Computed values

Within PBEsol, a 2D slab of TeMoO6 (remark: doubtful) is found to have a shortest distance from Te to its first shell of neighbours of 1.764 Å. Within PBE+D3(BJ), VPtTe4 (P2/m) is found to have a shortest distance from Te to its first shell of neighbours of 2.680 Å and a longest distance from Te to its first shell of neighbours of 2.743 Å. Within PBE+D3(BJ), MoW3Te8 (Pm) (-2.4% uniaxial strain along [100]) is found to have a shortest distance from Te to its first shell of neighbours of 2.707 Å. Within PBE+D3(BJ), Bi4Sb2Te9 (C2/m) is found to have a shortest distance from Te to its first shell of neighbours of 2.998 Å and a longest distance from Te to its first shell of neighbours of 3.240 Å.